{"compound": "InTeS (010)", "space_group": "Cmcm, #63", "system": "film 13.8 angstroms in thickness", "method": "HSE12s+SOC", "remark": "doubtful: it includes the strain energy of another functional's geometry", "surface energy σ [J/m2]": 0.54}
{"compound": "Co2Ni2GeSi3 (110)", "space_group": "Fmm2, #42", "system": "film 8.8 angstroms in thickness", "method": "DFT (PBEsol)", "surface energy σ [J/m2]": 1.37}
{"compound": "RuIr5", "space_group": "Cmmm", "system": "(100) surface, 7.6 Å film", "method": "MACE-MPA-0 (machine-learned potential)", "surface energy σ [J/m2]": 2.88}
{"compound": "Co4Ni5 (100)", "space_group": "I4/mmm, #139", "system": "film 7.4 angstroms in thickness", "method": "r2SCAN+SOC", "surface energy σ [J/m2]": 2.52}